Calculated properties

We ran r2SCAN+rVV10 on a single Y adatom on bare θ-TaN(0001), ending in Ta (remark: this method missed its lab check on barriers; the program warned about an electronic state; the slab's magnetism may be an artefact) and found that its Ed (hopping, easiest direction) is 0.122 eV.

We ran r2SCAN on HSE06 geometries on a Zr_Al-S_N pair in AlN (charge 0, spin 1, about C3v symmetry, nucleus: Zr with 4 N at 2.12 to 2.46 Å and 1 S at 2.43 Å, part of the defect and with the most spin) and found that its Voronoi spin population of the atom is 1.030 electrons.

We ran HISS + transition-state theory with r2SCAN prefactors on an O vacancy in amorphous In-Sn-Zn oxide (In:Sn:Zn = 4:1:1) (mean over sites) (remark: a learned potential made the glass; not checked against measurements; only 5 of 24 sites gave a value; in r2SCAN it would probably ionise first at most sites; a larger cell would probably lower r2SCAN's barrier at most sites) and found that its log₁₀ Γv (Γv in s⁻¹), minimum-barrier vacancy hop, charge 0, T = 100 °C is -14.8, its log₁₀ Γv (Γv in s⁻¹), minimum-barrier vacancy hop, charge 0, T = 250 °C is -6.6 and its log₁₀ Γv (Γv in s⁻¹), minimum-barrier vacancy hop, charge 0, T = 400 °C is -2.0.

We ran harmonic transition-state theory on rev-vdW-DF2 on the dissociation of adsorbed CH2CH into adsorbed C2H2 and H on Si/Ti-terminated C54 TiSi2(131) (a < b < c setting) (remark: this method missed its lab check on barriers) and found that its log10(kf/s⁻¹) at 200 °C is 6.6, its log10(kf/s⁻¹) at 300 °C is 7.7, its log10(kf/s⁻¹) at 400 °C is 8.5 and its log10 of the backward rate constant in site⁻¹ s⁻¹ at 300 °C and unit coverages is 8.4.

We ran rev-vdW-DF2//r2SCAN+rVV10 on the reaction O-H* + InMe3 → O-InMe2* + CH4 (first ligand exchange) on dried amorphous SiO2, with strained, exposed Si and 1.4 free OH per nm² (1.45 nm² cell) (remark: r2SCAN+rVV10 missed its lab check on barriers; one patch of a glass that a learned potential made) and found that its energy of the transition state with respect to the infinitely separated reactants is -0.31 eV and its reverse barrier from the adsorbed products is 1.44 eV.

We ran r2SCAN+rVV10 on a C atom (bonded to H, 2 C and Ru; one of 4 alike) of intact adsorbed (2,4-dimethylpentadienyl)(ethylcyclopentadienyl)ruthenium on bare Mo(110) slab (coverage 0.89 per nm²) (remark: partly dissociated, with a bond stretched by over 18%) and found that its internuclear distance of the carbon-hydrogen bond is 1.08 Å, its minimum C–C bond length is 1.40 Å, its C-C bond length (max) is 1.42 Å, its internuclear distance of the carbon-ruthenium bond is 2.42 Å and its vertical offset Δz from the highest non-H atom of the pre-adsorption surface is 4.1 Å.

We ran RPBE//r2SCAN+rVV10 on the etch step ClF3(g) → ClF (near the surface, with no covalent bond to it) + F (on 1 As) + F (on 1 In) (ClF3 breaking its Cl-F bond) on bare In0.5Ga0.5As(110) (1.46 nm² cell) (remark: not checked against measurements; the alloy is an ordered stand-in) and found that its E_ads = E(surface + reactant) − E(surface) − E(reactant) is 0.06 eV.

We ran r2SCAN on one N atom replacing one O atom in amorphous Ga-Zn oxide (Ga:Zn atomic ratio 1:1) (charge +1, as N bonded to an O, with O bonded to Zn at 1.99 Å, Ga at 2.12 Å, and N bonded to Ga at 1.91 Å, Ga at 1.94 Å, Ga at 1.94 Å) (remark: a learned potential made the glass) and found that its oxygen–nitrogen bond length is 1.515 Å, its highest harmonic LVM wavenumber of the defect in a rigid host is 818 1/cm, its AIM charge q(O) of that atom is -0.89 e and its AIM charge q(N) of that atom is -0.99 e.

When an O atom (bonded to 1 In and 3 Zn; 3.62 Å from the defect) at an O vacancy with one H 2.7 Å away (charge -1; as H on metal; the missing O was bonded to 4 Zn; the metals nearest to the vacant site are Zn at 1.6 Å, Zn at 1.7 Å, Zn at 1.7 Å, Zn at 2.8 Å and Zn at 3.1 Å) in amorphous indium zinc oxide with an atomic In:Zn ratio of 1:5 is calculated with r2SCAN (remark: such values missed their lab check; a learned potential made the glass; metals trap two of the electrons, and in HSE06 such forms are almost never as stable as charge +1), the ¹⁷O QCC (C_Q) is -2.59 MHz and the asymmetry parameter of the nuclear quadrupole interaction is 0.58.

We ran r2SCAN on bulk AlSb (F-43m) in which 3.12% of the antimony sites are occupied by carbon (impurity density 5.4×10²⁰ cm⁻³) (periodic array of neutral dopants, at the undoped r2SCAN+rVV10 lattice, no spin-orbit coupling) (remark: the same calculation in HSE06 missed its lab check) and found that its calculated ΔEg (undoped host, same hole density, jellium background) is 0.017 eV, its optical effective mass m*_opt of the dopant-free host with as many holes and a uniform neutralizing background is 0.419 m_e and its unscreened plasma energy of the undoped host at the same hole concentration with a jellium background is 1.33 eV.

When an O vacancy near the interface of Al2SiO5 on GaN(0001) (4.8 Å into the amorphous Al2SiO5 from interface 2, the N face, (000-1), of GaN against Al2SiO5, at a site bonded to 3 Al) is calculated with HISS (remark: one site in one model; a metastable level in HSE06; not converged with the cell's size; the same calculation in HSE06 missed its lab check), the ε(+1/0) − E_VBM, GaN is 3.49 eV.

When polar orthorhombic (Pca21) Hf0.5Zr0.5O2 with Sr on 3.12% of the cation sites and compensating vacancies on 1.56% of the O sites ((001) film at 0% biaxial strain, one quasi-random Zr16Hf15SrO63 cell, uniform polarization reversal through the tetragonal structure) is calculated with HSE06 on r2SCAN+rVV10 geometries, the calculated band-gap energy (at the transition state) is 5.38 eV.